First-principles data

SrPb<sub>2</sub>SiCl<sub>2</sub> (No. 12) by HSE06 hybrid DFT (remark: doubtful: the cell and its end members may not have kept one structure) => mixing enthalpy with respect to Immm Sr<sub>3</sub>SiCl<sub>2</sub> and Immm Pb<sub>3</sub>SiCl<sub>2</sub> -175.0 meV atom⁻¹
SrPb<sub>5</sub>Si<sub>2</sub>Cl<sub>4</sub> (No. 12) by r²SCAN+SOC (remark: doubtful: it includes the strain energy of another functional's geometry) => mixing enthalpy with respect to Immm Sr<sub>3</sub>SiCl<sub>2</sub> and Immm Pb<sub>3</sub>SiCl<sub>2</sub> -88.59 meV atom⁻¹
Sr<sub>2</sub>PbSiCl<sub>2</sub> (No. 15) by HSE06 hybrid DFT (remark: doubtful: the cell and its end members may not have kept one structure) => mixing enthalpy with respect to Immm Sr<sub>3</sub>SiCl<sub>2</sub> and Immm Pb<sub>3</sub>SiCl<sub>2</sub> -169.7 meV atom⁻¹